Calculations on Ca1 Mg1 O2 [Pmmn] with DFT (r2SCAN) yield a density ρ of 3.46 g/cc, a decomposition energy ΔEd (compound minus competing phases) of 95 meV atom⁻¹ and a cohesive energy Ec of 5.37 eV per atom.

Calculations on Ca4Ge2S3 [R-3m] with r2SCAN+rVV10 yield a density ρ of 3.22 g/cc and a cohesive energy Ec of 4.76 eV per atom.

With DFT (r2SCAN), we obtain for C8 Nb3 Sc6 [P-1] a density ρ of 4.92 g/cc, a decomposition energy ΔEd (compound minus competing phases) of 16 meV atom⁻¹, a cohesive energy Ec of 6.84 eV per atom and a N(EF) of 0.15 per eV per atom.

With DFT (r2SCAN), we obtain for Si2 Y3 [P63mc] a density ρ of 4.37 g/cc, a decomposition energy ΔEd (compound minus competing phases) of 50 meV atom⁻¹, a cohesive energy Ec of 5.10 eV per atom and a N(EF) of 0.58 per eV per atom.

With DFT (r2SCAN), we obtain for Fe1 O42 P12 Si5 [P-1] a density ρ of 2.96 g/cc, a decomposition energy ΔEd (compound minus competing phases) of 21 meV atom⁻¹ and a cohesive energy Ec of 5.52 eV per atom.

With DFT (r2SCAN), we obtain for K1 Mo10 S26 Ti3 [P63/m] a density ρ of 3.39 g/cc, a decomposition energy ΔEd (compound minus competing phases) of 70 meV atom⁻¹ and a cohesive energy Ec of 4.77 eV per atom.

With DFT (r2SCAN), we obtain for Fe8 Pt1 [I4/mmm] a density ρ of 9.69 g/cc, a decomposition energy ΔEd (compound minus competing phases) of 32 meV atom⁻¹, a cohesive energy Ec of 4.86 eV per atom and a N(EF) of 0.54 per eV per atom.

With hybrid DFT (HSE06), we obtain for Al16 Cu1 Li15 O32 [R-3m] a density ρ of 3.57 g/cc and a decomposition energy ΔEd (compound minus competing phases) of 22 meV atom⁻¹.

Calculations on Sr2ScRuO6 [P21/c] with DFT (r2SCAN) yield a density ρ of 5.47 g/cc, a decomposition energy ΔEd (compound minus competing phases) of -70 meV atom⁻¹ and a cohesive energy Ec of 5.87 eV per atom.

With r2SCAN+rVV10, we obtain for ordered MgTe0.75Se0.25 [I-42m] a density ρ of 3.70 g/cc, a decomposition energy ΔEd (compound minus competing phases) of 15 meV atom⁻¹ and a cohesive energy Ec of 3.31 eV per atom.

Calculations on O6 Rb1 Ti2 Y1 [P4/mmm] with r2SCAN+rVV10 yield a density ρ of 4.14 g/cc, a decomposition energy ΔEd (compound minus competing phases) of 16 meV atom⁻¹ and a cohesive energy Ec of 6.56 eV per atom.

Calculations on B16 W1 Zr7 [P6/mmm] with DFT (r2SCAN) yield a density ρ of 6.86 g/cc, a decomposition energy ΔEd (compound minus competing phases) of 31 meV atom⁻¹, a cohesive energy Ec of 7.06 eV per atom and a N(EF) of 0.18 per eV per atom.

Calculations on Fe2 Ga1 Ta1 [Fm-3m] with r2SCAN+rVV10 yield a density ρ of 12.05 g/cc, a decomposition energy ΔEd (compound minus competing phases) of 53 meV atom⁻¹ and a cohesive energy Ec of 5.47 eV per atom.

With DFT (r2SCAN), we obtain for I1 Rh2 Sn2 [I4/mmm] a density ρ of 7.70 g/cc, a decomposition energy ΔEd (compound minus competing phases) of 485 meV atom⁻¹, a cohesive energy Ec of 3.72 eV per atom and a N(EF) of 0.90 per eV per atom.

Calculations on Ta7Rh23Pt10 [P-6m2] with DFT (PBEsol) yield a density ρ of 16.09 g/cc, a decomposition energy ΔEd (compound minus competing phases) of 54 meV atom⁻¹ and a N(EF) of 0.91 per eV per atom.

Calculations on Ac1 Si2 [P42/mmc] with r2SCAN+rVV10 yield a density ρ of 6.62 g/cc, a decomposition energy ΔEd (compound minus competing phases) of 21 meV atom⁻¹, a cohesive energy Ec of 5.10 eV per atom and a N(EF) of 0.44 per eV per atom.